First-principles data

tetragonal Ba4RbSb3O (I4/mcm, no. 140) by HSE06 with spin-orbit coupling => offset of the lowest direct bandgap above the fundamental bandgap (HSE06 hybrid functional with spin–orbit interaction) 0.11 eV, spin–orbit lowering of the HSE06 gap Eg 0.03 eV
SrCdO2 (P4/mmm) by HSE06 with spin-orbit coupling => offset of the lowest direct bandgap above the fundamental bandgap (HSE06 hybrid functional with spin–orbit interaction) 0.51 eV, spin–orbit lowering of the HSE06 gap Eg 0.00 eV
orthorhombic CdBa2Sb2 (Cmc21, no. 36) by HSE06 with spin-orbit coupling => offset of the lowest direct bandgap above the fundamental bandgap (HSE06 hybrid functional with spin–orbit interaction) 0.00 eV, spin–orbit lowering of the HSE06 gap Eg 0.17 eV
Ca5Al2Sb6 (Pbam) by HSE06 with spin-orbit coupling => offset of the lowest direct bandgap above the fundamental bandgap (HSE06 hybrid functional with spin–orbit interaction) 0.00 eV, spin–orbit lowering of the HSE06 gap Eg 0.08 eV
rhombohedral BiLuTe3 (R3m, no. 160) by HSE06 with spin-orbit coupling => offset of the lowest direct bandgap above the fundamental bandgap (HSE06 hybrid functional with spin–orbit interaction) 0.00 eV, spin–orbit lowering of the HSE06 gap Eg 1.34 eV
trigonal Cd2SrSb2 (P-3m1, no. 164) by HSE06 with spin-orbit coupling => offset of the lowest direct bandgap above the fundamental bandgap (HSE06 hybrid functional with spin–orbit interaction) 0.05 eV, spin–orbit lowering of the HSE06 gap Eg 0.25 eV
LiTl2NbS4 (Fddd) by HSE06 with spin-orbit coupling => offset of the lowest direct bandgap above the fundamental bandgap (HSE06 hybrid functional with spin–orbit interaction) 0.14 eV, spin–orbit lowering of the HSE06 gap Eg 0.09 eV
CeTi2O6 (C2/c) by HSE06 with spin-orbit coupling => offset of the lowest direct bandgap above the fundamental bandgap (HSE06 hybrid functional with spin–orbit interaction) 0.00 eV, spin–orbit lowering of the HSE06 gap Eg 0.12 eV
cubic NbAg3Te4 (P-43m, no. 215) by HSE06 with spin-orbit coupling => offset of the lowest direct bandgap above the fundamental bandgap (HSE06 hybrid functional with spin–orbit interaction) 0.48 eV, spin–orbit lowering of the HSE06 gap Eg 0.12 eV
ZrSi2O6 (C2/c) by HSE06 with spin-orbit coupling => offset of the lowest direct bandgap above the fundamental bandgap (HSE06 hybrid functional with spin–orbit interaction) 0.09 eV, spin–orbit lowering of the HSE06 gap Eg 0.00 eV
orthorhombic InLuO3 (Ibca, no. 73) by HSE06 with spin-orbit coupling => offset of the lowest direct bandgap above the fundamental bandgap (HSE06 hybrid functional with spin–orbit interaction) 0.00 eV, spin–orbit lowering of the HSE06 gap Eg 0.00 eV
Cd2Si2AsP3 (C2) by HSE06 with spin-orbit coupling => offset of the lowest direct bandgap above the fundamental bandgap (HSE06 hybrid functional with spin–orbit interaction) 0.00 eV, spin–orbit lowering of the HSE06 gap Eg 0.01 eV
monoclinic Ga2Ca3P4 (C2/c, no. 15) by HSE06 with spin-orbit coupling => offset of the lowest direct bandgap above the fundamental bandgap (HSE06 hybrid functional with spin–orbit interaction) 0.10 eV, spin–orbit lowering of the HSE06 gap Eg 0.05 eV
orthorhombic Al2Sr3N4 (Pnna, no. 52) by HSE06 with spin-orbit coupling => offset of the lowest direct bandgap above the fundamental bandgap (HSE06 hybrid functional with spin–orbit interaction) 0.06 eV, spin–orbit lowering of the HSE06 gap Eg 0.00 eV
trigonal Nb3SI4Cl3 (P3m1, no. 156) by HSE06 with spin-orbit coupling => offset of the lowest direct bandgap above the fundamental bandgap (HSE06 hybrid functional with spin–orbit interaction) 0.08 eV, spin–orbit lowering of the HSE06 gap Eg 0.17 eV
tetragonal VBO4 (I-4, no. 82) by HSE06 with spin-orbit coupling => offset of the lowest direct bandgap above the fundamental bandgap (HSE06 hybrid functional with spin–orbit interaction) 0.00 eV, spin–orbit lowering of the HSE06 gap Eg 0.01 eV
monoclinic SnCdCu2SeS3 (Cm, no. 8) by HSE06 with spin-orbit coupling => offset of the lowest direct bandgap above the fundamental bandgap (HSE06 hybrid functional with spin–orbit interaction) 0.00 eV, spin–orbit lowering of the HSE06 gap Eg 0.02 eV